Simulation summary

## CrFe2Ni5 (I4/mmm), -3% biaxial strain in the (001) plane
PBEsol+SOC results
remark: doubtful
mean density of states in a window of roughly ±0.2 eV centred on E<sub>F</sub>: 0.943 states/eV per atom
maximum atom-resolved spin moment: 2.380 μ_B
max. abs. orbital moment on a single atom: 0.056 μ_B

## trigonal ordered In<sub>0.5</sub>Ga<sub>0.25</sub>Al<sub>0.25</sub>Sb (P3m1)
r2SCAN+D3(BJ) results
C<sub>44</sub>: 21.24 GPa
isotropic Poisson ratio (VRH): 0.275
Vickers hardness predicted by an empirical model: 3.958 GPa
longitudinal wave speed c<sub>L</sub> in a polycrystal: 3.982 km s⁻¹
speed of sound (shear waves, polycrystal): 2.218 km s⁻¹
elastic-constant Debye temperature T<sub>D</sub>: 232.4 K